{"compound": "TiAlCu6", "space_group": "Pmm2", "method": "PET-MAD-S 1.6 (machine-learned potential)", "mixing enthalpy with respect to Pmmn TiCu₃ and Pmmn AlCu₃ [meV/atom]": 38.43}